Simulation summary

Rb4PtGe4 [I-4] was studied in GGA-PBE, where its mean atomic volume equals 40.1 Å^3/atom.